First-principles data

Q: What does DFT-HSE06 give for interstitial C near the interface of nitrided SiO2 on 4H-SiC(11-20) (2.3 Å into the 4H-SiC from interface 2, bonded to 1 C + 1 N + 1 Si at charge +2, bonded to 4 Si at charge -1) (remark: one site in one model; the defect moves or rebonds away from this site; this method missed its lab check; includes rebonding)?
A: The vertical +1-to-0 level measured from the valence band maximum of 4H-SiC is 1.82 eV, the E<sub>rel</sub> (q: +1 → 0, after the vertical transition) is 0.72 eV, the vertical 0-to-+1 level measured from the valence band maximum of 4H-SiC is 0.28 eV, the E<sub>rel</sub> (q: 0 → +1, after the vertical transition) is 0.82 eV and the ΔQ = (Σ m<sub>i</sub> ΔR_i²)^½ between charge states +1 and 0 is 6.6 amu^½ Å.